Simulation summary

[RPBE] LiBC5 (Amm2), (010) surface, 15.3 Å film: valence band maximum below the vacuum level = 5.10 eV
[LDA] stishovite (SiO₂) (P4₂/mnm), (100) surface plane, 10.6 Å thick film: valence band maximum below the vacuum level = 9.06 eV [observed: SiO2 (amorphous): ionisation energy = 9.4 eV]
[GGA-PBE] Cu₂GaBS₄ (I-4), (100) surface plane, 12.7 Å thick film: calculated smallest valence-to-conduction band gap at the same k-point = 1.323 eV
[PBE+D3(BJ)] Hf₃S₄Se₂ (P-3m1), neutral vacant Hf site (next to 6 S), simulation box of 36 atoms (remark: doubtful: the moment doesn't fit the electron count, so bands are partly filled on this k-mesh): net spin magnetic moment per cell = 1.875 μ_B, maximum spin magnetic moment on a single atom = 0.189 μ_B
[PBE+D3(BJ)] GeSi₂N₄ (I-42d), neutral antisite Ge on the Si sublattice, relative to the pure elements, supercell of 28 atoms (remark: doubtful: it includes the strain energy of another functional's geometry): energy of formation = 2.36 eV
[GGA-PBEsol] Ag2GeS3 (Cmc21), (010) surface, 10.4 Å film: electron affinity (EA) = 4.63 eV
[GGA-PBE] ordered Ge₁.₅Si₁.₅N₄ (Pm), C replacing N (site 1 of 8), x_C = 6.25%: net spin magnetic moment per cell = 0.999 μ_B, maximum spin magnetic moment on a single atom = 0.365 μ_B
[revPBE] ordered Ta₀.₅Nb₀.₅As₀.₅P₀.₅ (Imm2), (010) surface plane, 3.4 Å thick film: valence band maximum below the vacuum level = 4.88 eV